formula & theory & remark & result \\
\hline
Al0.4375In0.5625P/GaAs heterostructure (substrate: GaAs(001)) & HSE06 + spin-orbit coupling & - & electron barrier from the first layer into the second -0.217 eV; hole barrier from the first layer into the second -0.682 eV; calculated first layer's gap 2.203 eV; calculated second layer's gap 1.304 eV \\
crystalline NbTaC2–a-HfSiO4 interface & DFT (r2SCAN) & a learned potential made the glass; this method failed its lab check & effective work function 4.451 eV \\
Fddd RuAl2(101) on Cmcm BaCu4S3(010) & r2SCAN+rVV10 with HSE06 band edges & - & valence offset (film less substrate) 0.55 eV; conduction offset (film less substrate) 0.27 eV \\
P-6m2 WC(11-20) on P4bm Ba2TiSi2O8(100) & r2SCAN+rVV10 & this method failed a lab check: work of separation & work of separation 1.47 J/m² \\
P2_1/c As2Se3 (010) grown on R3m GeTe (11-20) & r2SCAN+rVV10 with HSE06 band edges & - & valence offset (film less substrate) -1.12 eV; conduction offset (film less substrate) 0.14 eV \\
RhGa contact on H-terminated diamond (100) & r2SCAN with HSE06 band edges & this method failed its lab check & electron barrier 4.91 eV; hole barrier 0.38 eV \\
P-3m1 TiTe2(0001) on P-3c1 Mg4Ta2O9(0001) & r2SCAN+rVV10 & - & shortest distance across 3.05 Å; interface dipole -0.01 eV \\
Cmcm NbB(111) on R-3m GeSb2Te4(0001) & r2SCAN+rVV10 & - & shortest distance across 2.27 Å; interface dipole -0.10 eV \\